Calculations on monoclinic SiAs with r2SCAN+rVV10 yield a vibrational free energy (50 K) of 47 meV/atom, a vibrational free energy (100 K) of 44 meV/atom, a vibrational free energy (200 K) of 30 meV/atom, a vibrational free energy (298 K) of 7 meV/atom, a vibrational free energy (600 K) of -103 meV/atom and a vibrational free energy (1000 K) of -306 meV/atom. Calculations on electrons in Sc$_2$GeSe$_4$ (Fd$\bar{3}$m) with HSE06 with spin–orbit coupling yield a highest power factor over relaxation time (300 K) of 34 ×10¹⁰ W/(m K² s), a highest power factor over relaxation time (600 K) of 65 ×10¹⁰ W/(m K² s) and a highest power factor over relaxation time (900 K) of 84 ×10¹⁰ W/(m K² s). Calculations on holes in Ba3SrS4 (Cmmm) with HSE06 with spin–orbit coupling yield a Seebeck coefficient at 600 K (doping 1e+18 per cm³) of 718 μV/K, a Seebeck coefficient at 600 K (doping 1e+19 per cm³) of 521 μV/K, a Seebeck coefficient at 600 K (doping 1e+20 per cm³) of 328 μV/K and a Seebeck coefficient at 600 K (doping 1e+21 per cm³) of 163 μV/K. Calculations on ordered AgInTe$_{0.5}$Se$_{1.5}$ (C2) with r2SCAN with spin–orbit coupling (remark: The undoped crystal's own electrons and holes change the coefficient by 10 μV/K or more up to 10¹⁸ per cm³ at 600 K and up to 10¹⁹ at 900 K, and the second set's often at heavier doping and lower temperature too. Those values, of which some even have their sign reversed, hang on the gap, and on giving electrons and holes the same relaxation time. r2SCAN usually makes a gap too narrow. HSE06 gives these bands a gap of 0.85 eV) yield a undoped carriers of each sign (300 K) of 1.5e+15 per cm³, a undoped carriers of each sign (600 K) of 2.3e+17 per cm³ and a undoped carriers of each sign (900 K) of 1.7e+18 per cm³. With r2SCAN and r2SCAN+rVV10, we obtain for Sb2Se3 (C2/m) an electronic permittivity of 17.7, an ionic permittivity of 57.9, a refractive index of 4.21, a birefringence of 0.910, a reflectance below the gap of 0.380 and an electronic polarisability of 28.1 Å³ per formula unit. In the lab, Sb2Se3 (Sb2S3 type, Pnma) shows an electronic permittivity of 14.5 (single crystal, in the basal plane, 90 K, infrared reflectivity). In the lab, Sb2Se3 (amorphous) shows a refractive index of 4.013 (at 633 nm, ellipsometry). With r2SCAN and r2SCAN+rVV10, we obtain for Cd3BeTe4 (P-43m) (remark: signs depend on the cell's orientation) an ions' part of the Pockels coefficient (r41) of -0.82 pm/V. Calculations on FeSi4As4 (P1) with DFT (r2SCAN) (remark: signs depend on the cell's orientation) yield a piezoelectric stress coefficient (e31) of 0.01 C/m², a piezoelectric stress coefficient (e32) of 0.01 C/m², a piezoelectric stress coefficient (e33) of 0.08 C/m², a piezoelectric stress coefficient (e34) of 0.10 C/m², a piezoelectric stress coefficient (e35) of -0.14 C/m² and a piezoelectric stress coefficient (e36) of 0.04 C/m². Calculations on VO (Pmmn) (absolute temperature 600 K) with r2SCAN+U yield a lattice thermal conductivity of 27 W/(m K), an isotopically pure lattice thermal conductivity of 27 W/(m K), a lattice thermal conductivity in 100 nm grains of 18 W/(m K), a lattice thermal diffusivity of 6.9 mm²/s, an isochoric heat capacity of 3.88 MJ/(m³ K) and a heat capacity weighted anharmonic linewidth percent of frequency of 1.5. With HSE06 with spin–orbit coupling, we obtain for holes in HfTi$_2$Pt$_4$Sb$_4$ (I$\bar{4}$2m) a Seebeck coefficient at 300 K (doping 1e+18 per cm³) of 595 μV/K, a Seebeck coefficient at 300 K (doping 1e+19 per cm³) of 398 μV/K, a Seebeck coefficient at 300 K (doping 1e+20 per cm³) of 210 μV/K and a Seebeck coefficient at 300 K (doping 1e+21 per cm³) of 84 μV/K. Calculations on holes in AlPSe$_2$S$_2$ (P222) with r2SCAN with spin–orbit coupling yield a Seebeck coefficient at 600 K (doping 1e+18 per cm³) of 648 μV/K, a Seebeck coefficient at 600 K (doping 1e+19 per cm³) of 450 μV/K, a Seebeck coefficient at 600 K (doping 1e+20 per cm³) of 255 μV/K and a Seebeck coefficient at 600 K (doping 1e+21 per cm³) of 80 μV/K. With DFT (r2SCAN), we obtain for double perovskite Sr$_2$DyRuO$_6$ (absolute temperature 300 K) a lattice thermal conductivity (a) of 3.0 W/(m K), a lattice thermal conductivity (b) of 3.1 W/(m K) and a lattice thermal conductivity (c) of 3.2 W/(m K). With DFT (r2SCAN), we obtain for Tm$_2$O$_2$(CN$_2$) (P$\bar{3}$m1) (absolute temperature 300 K) a lattice thermal conductivity within one 100 nm grain (a) of 7.3 W/(m K), a lattice thermal conductivity within one 100 nm grain (b) of 7.3 W/(m K) and a lattice thermal conductivity within one 100 nm grain (c) of 3.9 W/(m K).